## ZrO₂ with the monoclinic P21/c structure, La acceptors on 6.25% of the cation sublattice, O-site vacancies (1.56%) providing charge compensation, εxx = εyy = -3% referred to the polar phase's (111) plane, this phase's own lowest-energy orientation, one SQS realization, Zr₃₀La₂O₆₃
r2SCAN+rVV10 results
mean qB(La): 2.13 e
mean qB(Zr): 2.67 e
mean qB(O): -1.34 e